{"formula": "Al4 As4 Cd1 S1", "sg": "R3m, rhombohedral", "xc": "r2SCAN", "root-mean-square displacement of cadmium along the c axis at 298 K [Å]": 0.106, "root mean square atomic displacement (Cd, ⊥ c, 298 K) [Å]": 0.127, "root-mean-square displacement of aluminum along the c axis at 298 K [Å]": 0.092, "root mean square atomic displacement (Al, ⊥ c, 298 K) [Å]": 0.092, "root-mean-square displacement of arsenic along the c axis at 298 K [Å]": 0.088, "root mean square atomic displacement (As, ⊥ c, 298 K) [Å]": 0.085}
{"formula": "YNiSb", "sg": "F-43m", "xc": "HSE06 + SOC", "intrinsic electrical conductivity divided by the relaxation time at 300 K [×10¹⁸ per Ω m s]": 0.0023, "intrinsic electrical conductivity divided by the relaxation time at 600 K [×10¹⁸ per Ω m s]": 0.25, "intrinsic electrical conductivity divided by the relaxation time at 900 K [×10¹⁸ per Ω m s]": 1.5}
{"formula": "Ni2 Pd1 Sb6", "sg": "P-31m, trigonal", "xc": "r2SCAN", "unscreened plasma frequency [eV]": 3.7, "rms Fermi velocity √⟨v_F²⟩ [×10⁶ m/s]": 0.56, "ħω_ln [meV]": 12, "Allen–Dynes root-mean-square phonon frequency ω_2 [meV]": 15, "λ⟨ω²⟩ [meV²]": 56, "energy below which phonons contribute 50% of the EPC constant λ [meV]": 13}
{"formula": "MgCr4Se8", "sg": "F-43m", "case": "at 300 K", "xc": "r2SCAN", "remark": "metallic, and in good metals electrons carry most of the heat; the lattice part leaves out scattering by electrons, so may be too high", "phononic part of the thermal conductivity [W/(m K)]": 3.7, "phonon thermal conductivity of the isotopically pure crystal [W/(m K)]": 3.7, "lattice thermal conductivity κ_L for 100 nm grains [W/(m K)]": 2.2, "lattice contribution to the thermal diffusivity [mm²/s]": 2.1, "isochoric heat capacity per unit volume [MJ/(m³ K)]": 1.77, "heat-capacity-weighted anharmonic linewidth-to-frequency ratio in percent": 1.4}